DFT results

Formula; Case; Method; Remark; Em(P_Rh–V_Rh) along [-101] [eV]; Em(P_Rh–V_Rh) along [1-21] [eV]
P interface diffusion at the Rh(111) ∥ TaN(0001) CSL interface (WC-type TaN, N termination); commensurate 16:13 interface supercell, rotated 13.9°, TaN strained 1.5%/1.5%; r2SCAN; "this method missed its lab check; an idealized interface"; 1.29; 1.29